DFT results

LDA run on monoclinic Hf2Ti6C5 (Cm, #8), neutral hafnium vacancy (VHf) (3-fold site), 26-atom simulation cell finished: density of states within about 0.4 eV of the Fermi energy = 0.631 states/eV per atom
LDA run on La4Br5Cl (C2/m) finished: density of states within about 0.4 eV of the Fermi energy = 0.467 states/eV per atom
r2SCAN+rVV10 run on monoclinic Sr2Pd3 (C2/c, #15), calcium replacing strontium (CaSr), sublattice concentration 1/12 finished: density of states within about 0.4 eV of the Fermi energy = 0.288 states/eV per atom
PBEsol run on triclinic Ti2CoIn (P-1, #2), iron replacing cobalt (FeCo), sublattice concentration 1/6 (remark: doubtful: the average over energy may be far from the value at the Fermi level itself, and can even change the other way) finished: density of states within about 0.4 eV of the Fermi energy = 0.886 states/eV per atom
r2SCAN+rVV10 run on rhombohedral CaLa2CoO6 (R-3, #148), neutral calcium on the lanthanum site (CaLa), 30-atom simulation cell (remark: doubtful: the run may have ended in a false, metastable or unconverged electronic or spin state) finished: density of states within about 0.4 eV of the Fermi energy = 0.314 states/eV per atom, spin polarization near the Fermi level = -99.22 %, maximum atom-resolved spin moment = 1.241 μB
vdW-DF3-opt1 run on KTiS2 (R3m), neutral K vacancy, 28-atom cell finished: density of states within about 0.4 eV of the Fermi energy = 0.674 states/eV per atom
r2SCAN+D3(BJ)+SOC run on Sc8As3Te3Se (R-3m), neutral Se-on-As antisite, 30-atom cell finished: density of states within about 0.4 eV of the Fermi energy = 0.542 states/eV per atom
PBEsol run on tetragonal Mg4In2N (I41/amd, #141), neutral magnesium vacancy (VMg) (11-fold site), 28-atom simulation cell finished: density of states within about 0.4 eV of the Fermi energy = 0.267 states/eV per atom